Simulation summary

rhombohedral Y4RuCu2Zn in R-3m, (11-20) face, t_film = 7.3 Å; r2SCAN meta-GGA; surface energy 1.22 J/m²
SrZnGa2 in Cmcm, (001) surface, 13.4 Å film; r²SCAN+SOC (remark: doubtful: it includes the strain energy of another functional's geometry); surface energy 0.41 J/m²
monoclinic Co2Pt2Ni5 in C2/m, (001) face, t_film = 10.8 Å; GGA-PBEsol; surface energy 2.50 J/m²
rhombohedral LiLuTe2 in R-3m, (11-20) face, t_film = 18.9 Å; r²SCAN+SOC (remark: doubtful: it includes the strain energy of another functional's geometry); surface energy 0.64 J/m²
rhombohedral VTa2NbC4 in R3m, (11-20) face, t_film = 6.2 Å; r2SCAN meta-GGA; surface energy 3.31 J/m²
hexagonal SrHOBr in P6_3mc, (11-20) face, t_film = 4.1 Å; GGA-PBEsol; surface energy 0.41 J/m²
Heusler ScPd2Al in Fm-3m, (110) face, t_film = 11.1 Å; vdW-DF-cx (remark: doubtful: it includes the strain energy of another functional's geometry); surface energy 1.68 J/m²
monoclinic Ga2Ge2O7 in P2_1/c, (010) face, t_film = 4.9 Å; r2SCAN meta-GGA; surface energy 0.85 J/m²
hexagonal Ba3RhC3N3 in P6_3/m, (0001) face, t_film = 5.7 Å; optPBE-vdW (remark: doubtful: it includes the strain energy of another functional's geometry); surface energy 0.61 J/m²
trigonal CoAuIn3 in P3m1, (11-20) face, t_film = 9.0 Å; optB88-vdW (remark: doubtful: it includes the strain energy of another functional's geometry); surface energy 0.85 J/m²
orthorhombic RbUAuTe3 in Cmcm, (110) face, t_film = 4.2 Å; GGA-PBEsol; surface energy 0.52 J/m²
trigonal MnFe4Co in P3m1, (11-20) face, t_film = 3.6 Å; MEAM (force field); surface energy 2.23 J/m²